DFT results

We ran DFT-r2SCAN on the 193Ir Mössbauer spectrum of Mg2Ni3Ir (P63/mmc) and found that its Ir Mössbauer ΔEQ is -1.58 mm/s, its zz component of the Ir electric-field-gradient tensor in its principal axis system is -10.2 ×10²¹ V/m² and its asymmetry parameter of the electric field gradient at Ir is 0.00. We ran r²SCAN+rVV10 on the 197Au Mössbauer spectrum of BaAuBi2 (Cmcm) and found that its Au Mössbauer ΔEQ is 0.98 mm/s, its zz component of the Au electric-field-gradient tensor in its principal axis system is 9.05 ×10²¹ V/m² and its asymmetry parameter of the electric field gradient at Au is 0.34. We ran DFT-r2SCAN on the 197Au Mössbauer spectrum of Mg2Pd3Au (Cmmm) and found that its Au Mössbauer ΔEQ is 1.10 mm/s, its zz component of the Au electric-field-gradient tensor in its principal axis system is 9.98 ×10²¹ V/m² and its asymmetry parameter of the electric field gradient at Au is 0.48. When the 197Au Mössbauer spectrum of Na3Au(S2O3)2·2H2O (P2_1/c) is calculated with DFT-r2SCAN, the Au Mössbauer ΔEQ is -5.92 mm/s, the zz component of the Au electric-field-gradient tensor in its principal axis system is -55.5 ×10²¹ V/m² and the asymmetry parameter of the electric field gradient at Au is 0.18. When the 197Au Mössbauer spectrum of Pt3AuO6 (Cmmm) is calculated with DFT-r2SCAN, the Au Mössbauer ΔEQ is 2.38 mm/s, the zz component of the Au electric-field-gradient tensor in its principal axis system is 19.5 ×10²¹ V/m² and the asymmetry parameter of the electric field gradient at Au is 0.98. When the 193Ir Mössbauer spectrum of TaNiIr2 (P4/mmm) is calculated with DFT-r2SCAN, the Ir Mössbauer ΔEQ is 2.24 mm/s, the zz component of the Ir electric-field-gradient tensor in its principal axis system is 14.4 ×10²¹ V/m² and the asymmetry parameter of the electric field gradient at Ir is 0.23. We ran r²SCAN+rVV10 on the 197Au Mössbauer spectrum of Cs3AuSe2 (R-3c) and found that its Au Mössbauer ΔEQ is -5.71 mm/s, its zz component of the Au electric-field-gradient tensor in its principal axis system is -53.8 ×10²¹ V/m² and its asymmetry parameter of the electric field gradient at Au is 0.00. When the 197Au Mössbauer spectrum of La2AuZn3Ge4 (P-4m2) is calculated with DFT-r2SCAN, the Au Mössbauer ΔEQ is -1.09 mm/s, the zz component of the Au electric-field-gradient tensor in its principal axis system is -10.3 ×10²¹ V/m² and the asymmetry parameter of the electric field gradient at Au is 0.00.